PBEsol on rescaled r2SCAN geometries gives (111) cleavage with C occupying interstitial sites on the fracture plane in CoSi2 (space group Fm-3m) (fluorite-type structure, 2.05 C per nm² (1 per 4 primitive surface cells), charge-neutral cell, cleaved between atomic planes 1.53 Å apart, Si-terminated on both sides) (remark: not checked against measurements) a change in the rigid work of separation per C atom (from the pure crystal's) of -0.35 eV, a peak traction (in rigid separation, estimated at r2SCAN's peak opening) of 28.4 GPa and a relative change in the peak traction (from the pure crystal's, estimated at r2SCAN's peak opening) of -2.5 %.